r²SCAN run on MgCd5Se6 [P3m1] finished: average volume per atom = 28.4 Å^3/atom
AM05 run on ordered PbSi0.25Ge0.75 [P3m1], under biaxial strain of -2.25% in the (10-10) plane, other dimensions fixed finished: N(E) within ~0.2 eV of EF = 0.141 states/eV per atom, total energy per atom referenced to zero strain = 10.46 meV atom⁻¹, average of the two in-plane principal stresses (tension taken as positive) = -2.484 GPa